Simulation summary

| crystal | space group | case | functional | remark | result |
|---|---|---|---|---|---|
| Ti2Ru4PtAl3 | R3m | - | GGA-PBEsol | - | lowest Γ-point phonon frequency excluding acoustic modes (imaginary reported as negative) 114.1 cm^-1 |
| Nb₄O₅ | P4₂/nmc | Cu_Nb, 1 in 16 | r²SCAN+SOC | doubtful: it includes the strain energy of another functional's geometry | substitution energy 3.51 eV |
| HfV₂O₆ | C2/m | Sb_V, 1 in 6 | HSE | - | calculated largest energy gap near the Fermi level 1.522 eV; calculated ε(lowest unoccupied) − ε(highest occupied) 1.522 eV; cell spin magnetic moment 4 Bohr magnetons; largest local spin magnetic moment μ_spin 0.792 Bohr magnetons |
| BeOsSi | I4mm | - | SG4 | - | lowest Γ-point phonon frequency excluding acoustic modes (imaginary reported as negative) 288.6 cm^-1; orientationally averaged electronic relative permittivity εr,∞ 15.72; direction-averaged n(0) 3.964 |
| IrBiSe | P2₁/c | - | PET-MAD-S 1.6 (machine-learned potential) | - | cell volume per atom 22.2 Å3/atom |
| ScGa₂AlO₆ | C2/c | - | BEEF-vdW | - | calculated energy gap 3.39 eV |
| PtCu₃ | P6₃/mmc | - | BLYP | - | electronic DOS in a window of about ±0.2 eV centered on the Fermi energy 0.334 states/eV per atom |
| Ta₆Zn₇ | R-3m | (10-11) face, 12.8 Å film | r²SCAN | - | work function 4.07 eV |
| rock salt PuTe | - | (110) face, 6.5 Å film | GGA-PBEsol | - | work function 3.04 eV |
| ordered Cd₀.₁₂₅Zn₀.₈₇₅S₀.₈₇₅Se₀.₁₂₅ | Pm | Sᵢ⁰, 32-atom cell, from the pure elements | vdW-DF-cx | doubtful: it includes the strain energy of another functional's geometry | E_form 1.47 eV |
| AgCu₂PS₄ | Pmn2₁ | Se_S (site 1 of 3), 1 in 16 | HSE | - | calculated largest energy gap near the Fermi level 2.309 eV; calculated ε(lowest unoccupied) − ε(highest occupied) 2.309 eV |
| Ca₂HfTaN₄ | P2/m | Nᵢ⁰, 32-atom cell | BEEF-vdW | - | electronic DOS in a window of about ±0.4 eV centered on the Fermi energy 0.200 states/eV per atom |
| VCr | Cmmm | (010) face, 10.4 Å film | GGA-PBEsol | - | surface formation energy 3.08 J/m^2 |
| AlAsSiS | - | In_Al in a sheet, 1 in 12 | r²SCAN | - | substitution energy 0.72 eV |
| CaRhSi | P4/nmm | (100) face, 8.2 Å film | HISS | - | electronic DOS in a window of about ±0.2 eV centered on the Fermi energy 0.300 states/eV per atom |
| SrZnC2N4 | P21/m | Se substituting for N (site 2 of 3), 1 in 16 | Hartree-Fock | - | cell spin magnetic moment 1 Bohr magnetons; largest local spin magnetic moment μ_spin 0.350 Bohr magnetons |